TiNb2Mn3 (P4/mmm); DFT-PBEsol; bulk elastic modulus 222 GPa